| Formula | Space group | Case | Method | Remark | Result |
|---|---|---|---|---|---|
| SnSi8C | R3m | (11-20) surface, 3.8 Å film | r²SCAN | doubtful: it includes the strain energy of another functional's geometry | γ$_{surf}$ 0.73 J m-2 |
| Hf$_3$Mg$_5$ | P4/mmm | - | GGA-PBEsol | - | ΔE$_f$ 0.02 eV per atom |